DFT results

Crystal	System	Theory	Remark	SAM formation energy per molecule vs the unfunctionalized surface and gas-phase precursor (negative if exothermic) [eV]	Energy change per unit area on reaction of the gas with the uncoated surface (negative if energy is released) [eV/nm²]
bare Cu(100) substrate	ordered monolayer of the thiol C2H6S (R-SH → RS* + ½ H2, R = ethyl), 5.26 molecules per nm², 2 per cell	rev-vdW-DF2	not checked against measurements; without the metal adatoms that real thiolates bind	-1.50	-7.9